First-principles data

According to r2SCAN, cubic Sc3Ga5O12 in Ia-3d has a shear modulus μ of 86 GPa and a tensile modulus of 223 GPa.
According to r2SCAN, Ag12Au4Te7Se in R3 has a calculated Eg of 0.4 eV.
According to r²SCAN+rVV10, hexagonal Ti2RuO7 in P6_3/mmc has a net magnetic moment μ of 0.0 μ_B/atom.
At the r2SCAN level, perovskite CaCoH3 shows a mean atomic volume of 9 Å^3/atom.
At the r²SCAN+rVV10 level, GeSeS in Pmmn shows a mean atomic volume of 24 Å^3/atom.
At the r2SCAN level, orthorhombic In2SiO3 in Pnma shows a ρ of 4.25 g/cc, an E_compound − E_competing phases of 67 meV/atom, a cohesion energy of 4.97 eV atom⁻¹ and a density of states at the Fermi energy of 0.07 per eV per atom.
According to r²SCAN+rVV10, tetragonal Hg2ICl in P-42_1m has a formation energy per atom of -0.3 eV atom⁻¹.
According to r2SCAN, tetragonal Sr5GeAs2 in I4/mmm (remark: the magnetic order is undecided) has a maximum local magnetic moment of 0.02 μ_B, a saturation magnetisation μ_0M_s of 0.02 T and an absolute spin polarisation at the Fermi level of 54 %.